DFT results

According to PET-MAD-S 1.6 (machine-learned potential), PtSc6Te2 (P-62m) has a lowest optical phonon at the zone centre (negative if imaginary) of 62.34 cm⁻¹.

According to DFT (PBEsol), SnZnIrSr (R3m) has a lowest optical phonon at the zone centre (negative if imaginary) of 86.28 cm⁻¹.

At the DFT (PBEsol) level, Ga3In4Te6Se (P-1) shows a lowest optical phonon at the zone centre (negative if imaginary) of 43.49 cm⁻¹.

According to DFT (PBEsol), WRh5 (P-62m) has a lowest optical phonon at the zone centre (negative if imaginary) of 144.6 cm⁻¹.